Simulation summary

| formula | system | theory | remark | result |
|---|---|---|---|---|
| α-quartz GeO2 | V_Ge | HSE06 hybrid DFT | v_Ge(-4) may not be converged; v_Ge can rearrange into a lower defect | total magnetic moment in charge state -4 0 μ_B |
| Suzuki-type Na6CdCl8 | Cd_Na | HSE06 hybrid DFT | - | charge-state transition level (0/+) referenced to the VBM 4.45 eV; charge-state transition level (0/+) under the CBM 1.14 eV; charge-state transition level (−/0) referenced to the VBM 4.90 eV; charge-state transition level (−/0) under the CBM 0.70 eV |